First-principles data

Formula & System & Method & Remark & Result \\
\hline
Cl in place of one Si atom 2.6 Å below the Si-terminated MnP-type RhSi(011) surface & axes b < a < c & BEEF-vdW on rescaled rev-vdW-DF2 geometries & the same calculation in rev-vdW-DF2 missed its lab check on pure metals & reaction energy for substituting Cl for Si, consuming HCl(g) and yielding ½ H$_{2}$(g) and Si(s) 4.13 eV; E$_{segr}$ from a like site at 4.2 Å depth to this site (negative if exothermic) 0.56 eV \\
substitutional Hf at a lattice site 0.7 Å below the stepped Rh(211) surface & - & BEEF-vdW on rescaled rev-vdW-DF2 geometries & the same calculation in rev-vdW-DF2 missed its lab check on pure metals & substitutional formation energy E$_{form}$ (Hf supplied by solid hafnium, Rh removed to solid rhodium) -2.70 eV; E$_{segr}$ from a like site at 4.5 Å depth to this site (negative if exothermic) -0.39 eV \\
Ge in place of one Ru atom in the top plane of the Ru(0001) surface & - & r2SCAN+rVV10 on rescaled rev-vdW-DF2 geometries & the same calculation in rev-vdW-DF2 missed its lab check on pure metals & substitutional formation energy E$_{form}$ (Ge supplied by solid germanium, Ru removed to solid ruthenium) -1.62 eV; E$_{segr}$ from a like site at 4.2 Å depth to this site (negative if exothermic) -1.85 eV \\
C_Ta defect 3.3 Å beneath the Si-terminated (10-12) surface of TaSi$_{2}$ & structural relaxation displaces carbon from the site & rev-vdW-DF2 & this method missed its lab check on pure metals; a host atom moved far off its site & substitution energy of C for Ta (C referenced to gas-phase CH$_{4}$ minus 2 H$_{2}$, Ta to solid Ta) 5.44 eV \\
Al/Ir-terminated IrAl(110) with one outermost Al atom replaced by Zr & - & RPBE on rescaled rev-vdW-DF2 geometries & the same calculation in rev-vdW-DF2 missed its lab check on pure metals & substitutional formation energy E$_{form}$ (Zr supplied by solid zirconium, Al removed to solid aluminum) -0.36 eV; E$_{segr}$ from a like site at 4.4 Å depth to this site (negative if exothermic) -1.02 eV \\
Al/Ni-terminated NiAl(110) with one outermost Al atom replaced by H & H sits at the side of the vacancy, whose formation is included & r2SCAN+rVV10 on rescaled rev-vdW-DF2 geometries & the same calculation in rev-vdW-DF2 missed its lab check on pure metals & substitution energy (H taken from gaseous ½ H2, Al returned to solid Al) 2.04 eV; E$_{segr}$ from a like site at 4.2 Å depth to this site (negative if exothermic) -0.76 eV \\
Ru in place of one Si atom 4.2 Å below the Ru/Si-terminated CsCl-type RuSi(110) surface & - & rev-vdW-DF2 & this method missed its lab check on pure metals & substitutional formation energy E$_{form}$ (Ru supplied by solid ruthenium, Si removed to solid silicon) 2.91 eV \\
Ag-substituted PtSi(011) (Si-terminated, one Si → Ag, site depth 3.1 Å) & lattice parameters b < a < c & RPBE on rescaled rev-vdW-DF2 geometries & the same calculation in rev-vdW-DF2 missed its lab check on pure metals & substitutional formation energy E$_{form}$ (Ag supplied by solid silver, Si removed to solid silicon) 1.31 eV; E$_{segr}$ from a like site at 5.1 Å depth to this site (negative if exothermic) 0.11 eV \\
substitutional Rh at the Ti site 4.7 Å below the Si-terminated C54-TiSi$_{2}$(111) surface & indices refer to a cell with a < b < c & BEEF-vdW on rescaled rev-vdW-DF2 geometries & the same calculation in rev-vdW-DF2 missed its lab check on pure metals; the clean surface is partly reconstructed & substitutional formation energy E$_{form}$ (Rh supplied by solid rhodium, Ti removed to solid titanium) 0.74 eV \\
Cu in place of one Al atom 4.7 Å below the Al-terminated θ-CuAl2(001) surface & - & r2SCAN+rVV10 on rescaled rev-vdW-DF2 geometries & the same calculation in rev-vdW-DF2 missed its lab check on pure metals & substitutional formation energy E$_{form}$ (Cu supplied by solid copper, Al removed to solid aluminum) 0.34 eV \\
Pt substituting for one Mo atom at a depth of 5.0 Å in Si-terminated tetragonal MoSi$_{2}$(112) & - & BEEF-vdW on rescaled rev-vdW-DF2 geometries & the same calculation in rev-vdW-DF2 missed its lab check on pure metals & substitutional formation energy E$_{form}$ (Pt supplied by solid platinum, Mo removed to solid molybdenum) 1.43 eV \\
one boron atom incorporated on the silicon sublattice of TiSi at 0.7 Å below the Si/Ti-terminated (210) face & axes b < c < a & RPBE on rescaled rev-vdW-DF2 geometries & the same calculation in rev-vdW-DF2 missed its lab check on pure metals & substitution energy of B for Si (B referenced to gas-phase BH$_{3}$ minus 3/2 H$_{2}$, Si to solid Si) 0.25 eV; E$_{segr}$ from a like site at 5.0 Å depth to this site (negative if exothermic) 0.56 eV \\